Computed values

interstitial O atom in the vicinity of the a-SiO2/a-InGaZnO4 interface, interface 2, depth 3.0 Å into a-InGaZnO4, CN(In) = 1 and CN(O) = 1 for charge +1, CN(In) = 3 for charge -2 by HSE06 hybrid DFT (remark: one site in one model; includes a wider rearrangement of the stack; this method missed its lab check) => thermodynamic transition level ε(+1/0) relative to the valence band maximum of amorphous InGaZnO4 1.47 eV, energy from the +1/0 transition level up to the amorphous InGaZnO4 CBM 1.16 eV, thermodynamic transition level ε(+1/0) relative to the valence band maximum of amorphous SiO2 2.63 eV, energy from the +1/0 transition level up to the amorphous SiO2 CBM 4.84 eV